We ran PBEsol on K2YO6Br (Fm-3m) (remark: doubtful) and found that its hole mass (harmonic mean over directions) is 1.798 m_e.
When NbAg3S4 (No. 217) is calculated with MGGAC, the hole mass (harmonic mean over directions) is 1.101 m_e.
We ran PBEsol on strontium magnesium fluoride (No. 88) (remark: doubtful) and found that its hole mass (harmonic mean over directions) is 7.446 m_e.
We ran r2SCAN on ZnCd2Sn2Te5 (No. 160) and found that its hole mass (harmonic mean over directions) is 0.446 m_e.
When AgRbTe (No. 187) is calculated with PBEsol, the hole mass (harmonic mean over directions) is 0.223 m_e, the shear modulus (Hill average) is 14.79 GPa, the Young's modulus (Hill average) is 37.56 GPa, the elastic constant C11 is 73.59 GPa and the elastic constant C12 is 35.43 GPa.
When KNaAg2C4N4 (P2/m) is calculated with LDA, the hole mass (harmonic mean over directions) is 2.172 m_e.
When AlCaPO (No. 186) is calculated with mBJ, the hole mass (harmonic mean over directions) is 0.502 m_e.
We ran TASK on SnBaNa2Cl6 (No. 146) (remark: doubtful) and found that its hole mass (harmonic mean over directions) is 5.682 m_e.
We ran PBEsol on GaAl2N2As (P21) (remark: doubtful) and found that its hole mass (harmonic mean over directions) is 0.927 m_e.
We ran PBEsol on CaRbH2F (No. 123) and found that its hole mass (harmonic mean over directions) is 0.793 m_e, its shear modulus (Hill average) is 22.86 GPa, its Young's modulus (Hill average) is 55.52 GPa, its elastic constant C11 is 57.18 GPa and its elastic constant C12 is 8.53 GPa.
We ran LDA on Al4Ga3Sb7 (No. 119) and found that its hole mass (harmonic mean over directions) is 0.098 m_e.
When TlPtTa (No. 216) is calculated with PBEsol (remark: doubtful), the hole mass (harmonic mean over directions) is 0.561 m_e.